Simulation summary

formula  symmetry  system  theory  remark  result
BiGd₂O₂  I4/mmm  substitutional Ce impurity at the Gd site (CeGd), dopant: Ce, 25%  DFT (r2SCAN)  -  density of states within about 0.4 eV of the Fermi level 0.291 states/eV per atom; net spin moment of the cell 21.71 μB; largest spin moment on one atom 6.851 μB
Ca₂CuO₃  Immm  -  hybrid DFT (HSE06)  -  density of states within about 0.4 eV of the Fermi level 0.095 states/eV per atom
BiSc₄SeTe₂  P2/m  substitutional Cl impurity at the Se site (ClSe), substituted fraction x = 1/4  DFT (r2SCAN)  -  density of states within about 0.4 eV of the Fermi level 0.590 states/eV per atom
Au4In  C2/m  neutral Au vacancy, 30-atom cell  DFT (r2SCAN)  -  density of states within about 0.4 eV of the Fermi level 0.292 states/eV per atom
Ca₅Pd₂  P1̄  -  optB88-vdW  -  density of states within about 0.4 eV of the Fermi level 0.608 states/eV per atom
Pd₃Pt  P6̄m2  -  optB88-vdW  -  density of states within about 0.4 eV of the Fermi level 1.708 states/eV per atom
N₂WZr  P6̄m2  neutral interstitial W (Wᵢ), 32-atom simulation cell  r2SCAN+SOC  -  density of states within about 0.4 eV of the Fermi level 0.376 states/eV per atom
AlCu₂S₃  Cc  substitutional Ga impurity at the Al site (GaAl), substituted fraction x = 1/6  hybrid DFT (HSE06)  -  density of states within about 0.4 eV of the Fermi level 0.391 states/eV per atom
Y2HfP3  P-3m1  neutral He interstitial, 24-atom cell  DFT (r2SCAN)  -  density of states within about 0.4 eV of the Fermi level 0.231 states/eV per atom
PdPt5AlIn  Immm  -  r2SCAN+D3(BJ)  -  density of states within about 0.4 eV of the Fermi level 0.639 states/eV per atom; energy of mixing from Pd6AlIn and Pt6AlIn in the Fm-3m structure -4.692 meV/atom
TaNb4VN6  R3  -  DFT (r2SCAN)  -  density of states within about 0.4 eV of the Fermi level 0.211 states/eV per atom
C₂N₅V₂Zr₅  P1  neutral missing N atom (Va_N) (site 5 of 5), 28-atom simulation cell  hybrid DFT (HSE06)  doubtful: the cells may differ in a second way, such as a distortion that only some of them made, so their differences needn't come from the stated change  density of states within about 0.4 eV of the Fermi level 0.265 states/eV per atom
L12 AlPt₃  -  substitutional Ge impurity at the Pt site (GePt), substituted fraction x = 1/24  DFT (r2SCAN)  -  density of states within about 0.4 eV of the Fermi level 0.402 states/eV per atom
CuPtTe₄  P2/m  substitutional Ag impurity at the Cu site (AgCu), substituted fraction x = 1/8  hybrid DFT (HSE06)  -  density of states within about 0.4 eV of the Fermi level 0.360 states/eV per atom
GaInPt₄Y₂  P3̄m1  substitutional Zn impurity at the Pt site (ZnPt) (next to 3 Ga, 4 Pt and 4 Y), dopant: Zn, 25%  r2SCAN+SOC  -  density of states within about 0.4 eV of the Fermi level 0.397 states/eV per atom
Ga2AlN2P  P63mc  neutral Al vacancy, 36-atom cell  r2SCAN+D4  -  density of states within about 0.4 eV of the Fermi level 0.190 states/eV per atom
Co₄IrTi  F4̄3m  -  DFT (r2SCAN)  doubtful  density of states within about 0.4 eV of the Fermi level 0.993 states/eV per atom; spin polarisation near the Fermi level -50.00 %; largest spin moment on one atom 1.824 μB
La6IrCoPt2  R3  neutral La-on-Pt antisite (next to 1 Ir and 6 La), 30-atom cell  SG4  -  density of states within about 0.4 eV of the Fermi level 0.932 states/eV per atom
S₂Se₆Sn₃Ta  P2/m  -  DFT (LDA)  -  density of states within about 0.4 eV of the Fermi level 0.236 states/eV per atom
S₂Ta  R3̄m  substitutional Ge impurity at the S site (GeS) (site 1 of 2), dopant: Ge, 25%  TASK  -  density of states within about 0.4 eV of the Fermi level 0.425 states/eV per atom
TaNbFe2B2  Amm2  neutral B vacancy (site 1 of 2), 30-atom cell  HISS  -  density of states within about 0.4 eV of the Fermi level 0.246 states/eV per atom; spin polarisation near the Fermi level -17.45 %; net spin moment of the cell 24.3 μB; largest spin moment on one atom 3.057 μB
CdHg2Mg2S4Se  Imm2  -  DFT (PBEsol)  -  density of states within about 0.4 eV of the Fermi level 0.219 states/eV per atom
Co₅Si₃  P6₃/mcm  neutral missing Co atom (VCo) (15-fold site), 32-atom simulation cell  AM05  -  density of states within about 0.4 eV of the Fermi level 0.959 states/eV per atom; spin polarisation near the Fermi level -32.29 %; net spin moment of the cell 8.335 μB; largest spin moment on one atom 0.719 μB
SbSi₂Te₃Y₆  P1̄  neutral missing Y atom (VY) (next to 3 Si and 3 Te), 36-atom simulation cell  r2SCAN+SOC  -  density of states within about 0.4 eV of the Fermi level 0.234 states/eV per atom
LaMgSn  P6₃/mmc  substitutional Bi impurity at the Sn site (BiSn), substituted fraction x = 1/12  DFT (PBEsol)  -  density of states within about 0.4 eV of the Fermi level 0.388 states/eV per atom
Al₃Nb₁₂Sn  Pmmm  neutral Nb-on-Al antisite defect (NbAl) (site 2 of 2), 32-atom simulation cell  r2SCAN+SOC  -  density of states within about 0.4 eV of the Fermi level 0.993 states/eV per atom
La8As3Se5  R-3m  I substituting for Se (site 1 of 3), 1 in 10  r2SCAN+rVV10+SOC  -  density of states within about 0.4 eV of the Fermi level 0.485 states/eV per atom
δ-WN  P-6m2  Zn substituting for W, 1 in 18  r2SCAN+SOC  -  density of states within about 0.4 eV of the Fermi level 0.431 states/eV per atom
Ba₃InO₉Sb₂  P3̄m1  substitutional Cs impurity at the Ba site (CsBa) (site 1 of 2), dopant: Cs, 16.7%  hybrid DFT (HSE06)  -  density of states within about 0.4 eV of the Fermi level 0.032 states/eV per atom
Te₃TiZr  P2₁/m  -  SOGGA  -  density of states within about 0.4 eV of the Fermi level 0.670 states/eV per atom
CaZn2  P63/mmc  neutral Zn vacancy (12-fold site), 36-atom cell  DFT (PBEsol)  -  density of states within about 0.4 eV of the Fermi level 0.474 states/eV per atom
Fe₆P₄Zr  P6̄m2  neutral Fe-on-P antisite defect (FeP) (9-fold site), 33-atom simulation cell  DFT (LDA)  -  density of states within about 0.4 eV of the Fermi level 0.755 states/eV per atom